1. monoclinic SrCa₃Ru₂Ga₂ in Cm, +1.12% shear strain between [010] and [100]: PET-OMAD-S (machine-learned potential) strain energy 0.251 meV atom⁻¹, shear stress σs 0.215 GPa
2. alpha-quartz GeO₂, -3% uniaxial strain along [0001]: AM05 strain energy 3.703 meV atom⁻¹, stress along the uniaxial loading direction (positive for tension) -2.903 GPa